Simulation summary

Calculations on monoclinic PdBa6N in C2/m with hybrid DFT (HSE06) yield a D(E) averaged from about 0.4 eV below to about 0.4 eV above E_F of 0.804 states/eV per atom.
Calculations on a neutral Ta-on-W antisite in TaW2MoSi8 in C2/m (36-atom cell) with r2SCAN+SOC yield a D(E) averaged from about 0.4 eV below to about 0.4 eV above E_F of 0.208 states/eV per atom.